First-principles data

Pd2Co5 (space group C2/m, No. 12)
functional: MACE-MPA-0 (machine-learned potential)
bulk modulus B: 184 GPa

BiLiCs2I6 (space group P4/mmm, No. 123)
functional: PET-OMat-S (machine-learned potential)
bulk modulus B: 11 GPa

AuPt (space group P-6m2, No. 187)
functional: PET-OMAD-S (machine-learned potential)
bulk modulus B: 229 GPa

Ru3Mo3P2 (space group Pm, No. 6)
functional: PET-MAD-S 1.6 (machine-learned potential)
bulk modulus B: 246 GPa

inverse perovskite PbBa3O (space group Pm-3m, No. 221)
functional: optB88-vdW
bulk modulus B: 39 GPa

In2GaAlSb4 (space group Pm)
functional: PET-OMAD-S (machine-learned potential)
bulk modulus B: 45 GPa

VTa4N5 (space group I4/m, No. 87)
functional: SevenNet-l3i5 (machine-learned potential)
bulk modulus B: 329 GPa

PdCoFe2 (space group Pmmm, No. 47)
functional: MACE-MPA-0 (machine-learned potential)
bulk modulus B: 152 GPa

GeTe (space group Pnma, No. 62)
functional: rev-vdW-DF2
bulk modulus B: 29 GPa
measured: GeTe (R3m): bulk modulus 49.9 GPa

Al5P3As2 (space group I-4m2)
functional: PET-MAD-S 1.6 (machine-learned potential)
bulk modulus B: 74 GPa

VMnB4 (space group Pmmm)
functional: PET-OMat-S (machine-learned potential)
bulk modulus B: 278 GPa

Mg2SeTe (space group Pmn21, No. 31)
functional: SevenNet-0 (machine-learned potential)
bulk modulus B: 38 GPa

rock-salt CdS
functional: r2SCAN+rVV10
bulk modulus B: 86 GPa
measured: CdS (wurtzite, P63mc): bulk modulus 62 GPa (298 K)

SnTi2WS8 (space group C2/m, No. 12)
functional: GFN1-xTB (tight binding)
bulk modulus B: 32 GPa

Li2Na2SeTe (space group P4mm, No. 99)
functional: PET-OMat-S (machine-learned potential)
bulk modulus B: 26 GPa

bcc Nb
functional: revPBE
bulk modulus B: 169 GPa
measured: bulk modulus 171.8 GPa (bcc, 298 K, derived from single-crystal elastic constants)

GaBi (space group F-43m), on the lattice of GaSb
functional: SevenNet-0 (machine-learned potential)
bulk modulus B: 59 GPa

CuMg3S4 (space group P-6m2, No. 187)
functional: SevenNet-l3i5 (machine-learned potential)
bulk modulus B: 61 GPa

Sc3InO6 (space group Cm, No. 8)
functional: SevenNet-0 (machine-learned potential)
bulk modulus B: 138 GPa

Ga3InTe4 (space group P3m1, No. 156)
functional: SevenNet-l3i5+D3(BJ) (machine-learned potential)
bulk modulus B: 28 GPa

fluorite TiO2 (space group Fm-3m, No. 225)
functional: DFT-PBE
bulk modulus B: 248 GPa
measured: TiO2 (tetragonal): bulk modulus 215 GPa (single crystal, adiabatic, ultrasonic)

InGaAlAs3 (space group P3m1)
functional: GFN1-xTB (tight binding)
bulk modulus B: 60 GPa

Co4MgO5 (space group I-4m2, No. 119)
functional: PET-OMat-S (machine-learned potential)
bulk modulus B: 123 GPa

rock-salt LaP (space group Fm-3m)
functional: DFT-PBEsol
bulk modulus B: 78 GPa
measured: bulk modulus 67 GPa